## rhombohedral YSiO [R3̄m]
r2SCAN meta-GGA results
electron mass (in the ab plane): 0.72 m_e
electron mass (along c): 1.7 m_e

## tetragonal Rb₂PtH₄ [P4₂/mnm]
r2SCAN meta-GGA results
shear modulus: 7.0 GPa
Young's modulus: 18.4 GPa
Poisson ratio: 0.31
density: 4.24 g/cm³
hydrostatic bulk modulus: 15.6 GPa
universal anisotropy index: 0.09

## BaSc2Sb2 [I4/mmm]
r2SCAN+rVV10 results
interband ε2 (0.5 eV): 9.6
interband ε2 (0.75 eV): 6.7
interband ε2 (1 eV): 3.7
interband ε2 (1.25 eV): 3.5
interband ε2 (1.5 eV): 5.0
interband ε2 (2 eV): 9.6

## orthorhombic PaRuB₄ [Cmmm]
r2SCAN meta-GGA results
unscreened plasma energy of free electrons: 3.07 eV
least unscreened plasma energy over polarisations: 1.88 eV
lowest plasmon: 20.16 eV
sunlight absorbed by an opaque piece: 48 %
daylight through a 10 nm film: 27 %
width of hyperbolic range: 0.00 eV

## monoclinic Sc₂MnSn₂ [C2/m]
r2SCAN meta-GGA results
resistivity times mean free path along worst axis: 83.7 ×10⁻¹⁶ Ω m²

## hexagonal Y₅Ni₃ [P6₃/mcm]
r2SCAN meta-GGA results
resistivity times mean free path along worst axis: 26.9 ×10⁻¹⁶ Ω m²

## hexagonal AuNbS₂ [P6̄m2]
r2SCAN meta-GGA results
volume: 19 Å³/atom

## tetragonal Ta₂NbPt [P4₂/mmc]
r2SCAN meta-GGA results
interband ε2 (0.5 eV): 92
interband ε2 (0.75 eV): 69
interband ε2 (1 eV): 53
interband ε2 (1.25 eV): 44
interband ε2 (1.5 eV): 42
interband ε2 (2 eV): 36

## TaNbNi2B2 [Amm2]
r2SCAN meta-GGA results
bulk modulus: 264 GPa

## Y2NiRh3 [P63/mmc]
r2SCAN meta-GGA results
net magnetic moment: 0.1 μB/atom

## Ca2ScGaTe5 [Cmc21]
r2SCAN+rVV10 results
electron mass (along a): 0.19 m_e
electron mass (along c): 0.30 m_e
electron mass (along b): 4.8 m_e

## rock salt protactinium carbide
r2SCAN meta-GGA results
mean Bader charge (Pa): 1.93 e
mean Bader charge (C): -1.93 e

## cubic HoCu₄Au [F4̄3m]
r2SCAN meta-GGA results
colour CIELAB (L*): 76
colour CIELAB (a*): -8
colour CIELAB (b*): -6
colour CIELAB (C*): 11

## CaPd3 [R-3m]
r2SCAN meta-GGA results
mean Bader basin volume (Ca): 13.5 Å³
mean Bader basin volume (Pd): 19.9 Å³

## tetragonal BaPdSn₆ [P4/mmm]
r2SCAN meta-GGA results
volume: 29 Å³/atom

## tetragonal MgNiIn₄ [I4/mcm]
r2SCAN meta-GGA results
nearest neighbours (Mg–Ni): 2.76 Å
nearest neighbours (Ni–In): 2.82 Å

## K2CeU2Se6 [C2/m]
r2SCAN+rVV10 results
site moments (Ce): 1.03 μB
site moments (U): 2.35 μB

## orthorhombic Zr₄AgAuN₂ [Amm2]
r2SCAN meta-GGA results
elastic constant (C11): 313 GPa
elastic constant (C12): 105 GPa
elastic constant (C13): 120 GPa
elastic constant (C22): 295 GPa
elastic constant (C23): 81.0 GPa
elastic constant (C33): 268 GPa

## cubic VMnCo₂ [Fm3̄m]
r2SCAN meta-GGA results
net magnetic moment: 1.5 μB/atom

## Ba3(CO3)Cl4 [Pnma]
r2SCAN meta-GGA results
elastic constant (C44): 15.5 GPa
elastic constant (C55): 13.1 GPa
elastic constant (C66): 21.9 GPa

## tetragonal Ba₂Ir₃PdSn₄ [P4̄m2], 193Ir Mössbauer spectroscopy
r2SCAN meta-GGA results
mean isomer shift against Ir metal: 0.13 mm/s

## triclinic C₁₃H₉BCl₃N [P1̄]
r2SCAN+rVV10 results
volume: 11 Å³/atom

## monoclinic Li₂VO(P₂O₇) [P2₁/c]
r2SCAN+U results
bulk over shear modulus: 0.80
longitudinal sound speed: 5.30 km/s
transverse sound speed: 3.63 km/s
mean sound speed: 3.96 km/s
Debye temperature: 530 K
minimum lattice thermal conductivity: 1.4 W/(m K)

## tetragonal CeCo₂Ge₂ [I4/mmm]
r2SCAN meta-GGA results
mean interband ε2 from 800 to 2500 nm: 27